First-principles data

monoclinic PdTeSe(010) slab (C2/m), 5.9 Å thick; PET-OMat-S (machine-learned potential); surface energy 0.5 J/m²
tetragonal HfZr<sub>2</sub>CN<sub>2</sub>(110) slab (I4mm), 6.9 Å thick; SevenNet-0 (machine-learned potential); surface energy 1.4 J/m²